Calculations on defect chalcopyrite cadmium gallium telluride with r2SCAN+rVV10 yield a tellurium release energy referenced to solid Te of 0.40 eV per Te atom and a mass of tellurium liberated in step 1 relative to initial sample mass of 16.7 %.